rhombohedral Cd$_2$BiCl in R3m by PW91 => average DOS within approximately ±0.2 eV of the Fermi level 0.216 states/eV per atom
hexagonal SnSb in P6/mmm, at 3 GPa by PBEsol+D3(BJ)+SOC => average DOS within approximately ±0.2 eV of the Fermi level 0.504 states/eV per atom, mean Fermi velocity ⟨v$_F$⟩ 13.35 10⁵ m/s